Calculated properties

* BNbC₂ (space group #160), on the lattice of BVC2: DFT-r2SCAN density of states within about 0.2 eV of the Fermi level 0.088 states/eV per atom